DFT results

a-InGaZnO4 (cooling rate 3 K/ps), O atom (bonded to 2 In, 1 Ga and 1 Zn at 1.96 to 2.35 Å), pristine, quenched model 3 by HSE06 on r²SCAN geometries (remark: such values missed their lab check; a learned potential made the glass) => nuclear quadrupole coupling constant C_Q of ¹⁷O 2.95 MHz